DFT results

| formula | system | functional | remark | result |
|---|---|---|---|---|
| a shorted capacitor of wurtzite AlN (0001) between Pt(111) electrodes | 8 cation planes thick, fcc Pt strained to fit the film, abrupt single-domain model, with 1 N added for each outermost cation at its top interface, at the bottom electrode | r2SCAN+rVV10 | this method missed its lab check; an electrode reconstructed; includes any change in the interface's bonding | Φn(P away from electrode) − Φn(P toward electrode) -0.10 eV; effective screening length λ_eff -0.003 angstrom |
| short-circuited W(110)/HfO₂(001)/W(110) capacitor with a polar Pca2_1 film | 8 cation planes thick, bcc W strained to fit the film, abrupt single-domain model, polarization counted from cubic fluorite, with 1/2 H added for each outermost cation at its top interface, at the top electrode | r2SCAN+rVV10 | this method missed its lab check; includes any change in the interface's bonding | Φn(P away from electrode) − Φn(P toward electrode) -0.16 eV; effective screening length λ_eff -0.012 angstrom |
| short-circuited Ru(0001)/ZrO₂(111)/Ru(0001) capacitor with a polar Pca2_1 film | 6 cation planes thick, hcp Ru strained to fit the film, abrupt single-domain model, polarization counted from cubic fluorite, with 1/2 O removed and 1/2 N added for each outermost cation at its top interface, at the top electrode | r2SCAN+rVV10 | this method missed its lab check; includes any change in the interface's bonding | Φn(P away from electrode) − Φn(P toward electrode) 0.09 eV; effective screening length λ_eff 0.013 angstrom |
| wurtzite-phase AlN (0001) layer between two grounded Ru (0001) contacts | 8 cation planes thick, hcp Ru strained to fit the film, abrupt single-domain model, with 1 N added for each outermost cation at its top interface, at the top electrode | r2SCAN+rVV10 | this method missed its lab check; includes any change in the interface's bonding | Φn(P away from electrode) − Φn(P toward electrode) 0.10 eV; effective screening length λ_eff 0.003 angstrom |
| ferroelectric Pca2_1 Hf₀.₅Zr₀.₅O₂(001) film sandwiched between Zr-terminated ZrN(111) electrodes under short-circuit conditions | tFE = 8 cation layers, ordered cations, B1-ZrN strained to the FE lattice, abrupt monodomain model, P vs. cubic fluorite | r2SCAN+rVV10 | this method missed its lab check; the electrode is strained by up to 6.7%; a band edge is near the Fermi level in r2SCAN+rVV10, so carriers may spill into the film; electrons in the film probably pin an interface's barrier; includes any change in the interface's bonding | Φn(P away from electrode) − Φn(P toward electrode) 0.69 eV |
| short-circuited CoSi₂(001)/Hf₀.₅Zr₀.₅O₂(001)/CoSi₂(001) capacitor with a ferroelectric Pca2_1 film and Si-terminated electrodes | 8 cation planes thick, ordered alloy, fluorite-type CoSi2 strained to fit the film, abrupt single-domain model, polarization counted from cubic fluorite, with 1/2 O removed and 1/2 F added for each outermost cation at its top interface, at the bottom electrode | TASK on r2SCAN+rVV10 geometries | the same calculation in r2SCAN+rVV10 missed its lab check; the electrode is strained by up to 5.1%; includes any change in the interface's bonding | Φn(P away from electrode) − Φn(P toward electrode) 0.09 eV |
| short-circuited Hf(0001)/Hf₀.₅Zr₀.₅O₂(001)/Hf(0001) capacitor with a polar Pca2_1 film | ordered alloy, 8 cation layers thick, Hf (hcp) strained to the film's in-plane lattice, single-domain state, abrupt interfaces, polarization zero at cubic fluorite | LDA on r2SCAN+rVV10 geometries | the same calculation in r2SCAN+rVV10 missed its lab check; the electrode is strained by up to 5.1%; includes any change in the interface's bonding | Φn(P away from electrode) − Φn(P toward electrode) -0.54 eV |
| ferroelectric Pca2_1 HfO₂(001) film sandwiched between Ti-terminated TiN(111) electrodes under short-circuit conditions | single-domain slab with 10 cation planes, rock-salt-structured TiN strained to match it, abrupt contacts, P = 0 for cubic fluorite | spin-polarized r2SCAN+rVV10 on geometries relaxed without spin | the same calculation in r2SCAN+rVV10 missed its lab check; includes any change in the interface's bonding | Φn(P away from electrode) − Φn(P toward electrode) -0.09 eV |
| wurtzite-structured Zn₀.₆₇Mg₀.₃₃O(0001) thin film with molybdenum-terminated MoN(0001) top and bottom electrodes shorted together | N = 8 cation planes, zigzag-chain ordering of the minority cation, MoN (NiAs type) strained to the film, monodomain | LDA on r2SCAN+rVV10 geometries | the same calculation in r2SCAN+rVV10 missed its lab check; an interface reacted; carriers spilled into the film in r2SCAN+rVV10, so barriers and fields reflect a pinned band edge, not the interface; includes any change in the interface's bonding | Φn(P away from electrode) − Φn(P toward electrode) 0.37 eV |
| ferroelectric Pca2_1 Hf₀.₅Zr₀.₅O₂(001) film sandwiched between Ti-terminated TiN(111) electrodes under short-circuit conditions | 8 cation planes thick, ordered alloy, rock-salt TiN strained to fit the film, abrupt single-domain model, polarization counted from cubic fluorite, with 1/2 O removed and 1/2 N added for each outermost cation at its top interface, at the top electrode | LDA on r2SCAN+rVV10 geometries | the same calculation in r2SCAN+rVV10 missed its lab check; includes any change in the interface's bonding | Φn(P away from electrode) − Φn(P toward electrode) 0.55 eV |
| a shorted capacitor of polar (Pca21) Hf0.5Zr0.5O2 (001) between Mo(110) electrodes | 8 cation planes thick, ordered alloy, bcc Mo strained to fit the film, abrupt single-domain model, polarization counted from cubic fluorite, with Ru in place of the metal of the electrode's first plane at its top interface, at the bottom electrode | r2SCAN+rVV10 | this method missed its lab check; an electrode reconstructed; includes any change in the interface's bonding | Φn(P away from electrode) − Φn(P toward electrode) 0.24 eV; effective screening length λ_eff 0.018 angstrom |
| wurtzite AlN(0001) film sandwiched between two Pd(001) electrodes under short-circuit boundary conditions | monodomain ferroelectric 8 cation layers thick, fcc Pd constrained to its in-plane lattice, abrupt interfaces | PBEsol with a finer k-mesh on r2SCAN+rVV10 geometries | the same calculation in r2SCAN+rVV10 missed its lab check; includes any change in the interface's bonding | Φn(P away from electrode) − Φn(P toward electrode) 0.44 eV |
| short-circuited Pd(111)/HfO₂(001)/Pd(111) capacitor with a polar Pca2_1 film | single-domain film of 8 cation layers, sharp interfaces, fcc Pd electrodes strained to the film lattice, P relative to cubic fluorite | RPBE on r2SCAN+rVV10 geometries | the same calculation in r2SCAN+rVV10 missed its lab check; the electrode is strained by up to 5.3%; an electrode reconstructed; includes any change in the interface's bonding | Φn(P away from electrode) − Φn(P toward electrode) -0.70 eV |
| short-circuited W(110)/Hf₀.₅Zr₀.₅O₂(001)/W(110) capacitor with a polar Pca2_1 film | thickness 8 cation layers, ordered alloy, in-plane biaxial strain +2%, bcc-W strained to the film's lattice, single domain, abrupt interfaces, cubic fluorite as the polarization reference | RPBE on r2SCAN+rVV10 geometries | the same calculation in r2SCAN+rVV10 missed its lab check; includes any change in the interface's bonding | Φn(P away from electrode) − Φn(P toward electrode) -0.61 eV |
| wurtzite Al₀.₆₇Sc₀.₃₃N(0001) film sandwiched between two Pt(111) electrodes under short-circuit boundary conditions | 8 cation planes thick, ordered alloy with zigzag chains of the rarer cation, fcc Pt strained to fit the film, single domain, with In in place of all the outermost cations at its top interface, at the bottom electrode | RPBE on r2SCAN+rVV10 geometries | the same calculation in r2SCAN+rVV10 missed its lab check; a band edge is near the Fermi level in r2SCAN+rVV10, so carriers may spill into the film; an interface reacted; includes any change in the interface's bonding | Φn(P away from electrode) − Φn(P toward electrode) -0.03 eV |
| wurtzite-type ZnO(0001) capacitor with Ti-terminated TiN(111) electrodes at zero bias | single-domain film of 8 cation layers, rocksalt TiN strained to the film lattice | r2SCAN+rVV10 | this method missed its lab check; an interface reacted; sensitive to the k-mesh; carriers spilled into the film in r2SCAN+rVV10, so barriers and fields reflect a pinned band edge, not the interface; includes any change in the interface's bonding | Φn(P away from electrode) − Φn(P toward electrode) -0.51 eV; effective screening length λ_eff -0.026 angstrom |